Calculated properties

Q: What does LDA give for trigonal GaCoY in P31m?
A: The DOS within ~0.4 eV of EF is 0.871 states/eV per atom.